CrB(111) with a VB(111) overlayer by r2SCAN+rVV10 => work of separation 7.11 J m-2, minimum interfacial distance 1.77 Å, contact potential difference Φ(VB) − Φ(CrB) -0.477 eV
RbCl(100) with a Pb(100) overlayer by r2SCAN+rVV10 => minimum interfacial distance 3.54 Å, interface dipole Δ 0.583 eV
Ir(100) with a NiSb₂(010) overlayer, coincidence cell 3 by r2SCAN+rVV10 => work of separation 3.15 J m-2, minimum interfacial distance 2.56 Å, contact potential difference Φ(NiSb₂) − Φ(Ir) -0.941 eV
P-6m2 NbN(10-10) on Pnnm PtO2(110) by r2SCAN+rVV10 with HSE06 band edges (remark: this method failed a lab check: a barrier's change between two metals on one substrate) => n-type barrier height 0.833 eV, p-type barrier height 1.28 eV
BaSe₃(100) with an Au(110) overlayer, coincidence cell 3 by r2SCAN+rVV10 (remark: this method failed a lab check: work of separation) => work of separation 0.996 J m-2
GaAs(110)/monoclinic Al₂O₃(100) interface, coincidence cell 2 by r2SCAN+rVV10 with HSE06 band edges => valence band discontinuity ΔE_v (positive if higher in GaAs) 2.47 eV, conduction band discontinuity ΔE_c (positive if higher in GaAs) -2.86 eV [observed: the interface of GaAs with Al2O3: valence band offset 3.67 eV (GaAs's edge is the higher, film, HR-XPS core-level), conduction band offset 2.09 eV (Al2O3's edge is the higher, (100) face, ALD film on S-passivated n-GaAs, XPS and energy loss)]
Ba₂TiSi₂O₈(100) with a MnO₂(101) overlayer by r2SCAN+rVV10 => work of separation 1.09 J m-2, minimum interfacial distance 1.90 Å, interface dipole Δ 1.95 eV
NbFe₄Au (F4̄3m, #216) by r2SCAN+rVV10 => enthalpy of formation 0.0 eV atom⁻¹
C2/m Ga2O3(100) on P-4m2 InGaP2(100) [zincblende (110)] by r2SCAN+rVV10 with HSE06 band edges => valence band discontinuity ΔE_v (positive if higher in Ga₂O₃) -2.47 eV, conduction band discontinuity ΔE_c (positive if higher in Ga₂O₃) -0.0817 eV
Sb₂Te₃(0001) with a TeO₂(110) overlayer by r2SCAN+rVV10 => work of separation 0.191 J m-2, minimum interfacial distance 3.22 Å, interface dipole Δ -0.0205 eV
P42/mnm SnO2(101) on Cmc21 Si2N2O(010), fit 4 by r2SCAN+rVV10 with HSE06 band edges => valence band discontinuity ΔE_v (positive if higher in SnO₂) -1.02 eV, conduction band discontinuity ΔE_c (positive if higher in SnO₂) -4.82 eV
CaI2 on MoSTe by r2SCAN+rVV10 => interfacial binding energy (E_b) 11.3 meV/Å^2, interlayer distance 3.93 Å, interface dipole Δ -0.0536 eV
Ba₂ZnN₂(101)/CaTiSiO₅(100) interface by r2SCAN+rVV10 with HSE06 band edges => valence band discontinuity ΔE_v (positive if higher in Ba₂ZnN₂) 3.73 eV, conduction band discontinuity ΔE_c (positive if higher in Ba₂ZnN₂) 0.175 eV
Si0.4375Ge0.5625/Si0.875Sn0.125 on Si0.875Sn0.125(110) by HSE06 with spin–orbit coupling => conduction band discontinuity ΔE_c (positive if higher in Si₀.₈₇₅Sn₀.₁₂₅) -0.263 eV, valence band discontinuity ΔE_v (positive if higher in Si₀.₄₃₇₅Ge₀.₅₆₂₅) 0.118 eV, theoretical band gap of Si₀.₄₃₇₅Ge₀.₅₆₂₅ 0.984 eV, theoretical band gap of Si₀.₈₇₅Sn₀.₁₂₅ 0.839 eV
Cd(0001)/In₂O₃(0001) (corundum structure) by r2SCAN+rVV10 => interfacial distance 1.94 Å
film of TaB₂(0001) on Ag₂ZnSiS₄(010), coincidence cell 2 by r2SCAN+rVV10 with HSE06 band edges (remark: this method failed a lab check: a barrier's change between two metals on one substrate) => n-type barrier height 1.21 eV, p-type barrier height 1.77 eV